Simulation summary

| formula | space group | functional | largest on-site spin moment [μ_B] |
|---|---|---|---|
| PbFeCr4O8 (lead iron chromium oxide) | #119 | PBE+U | 3.730 |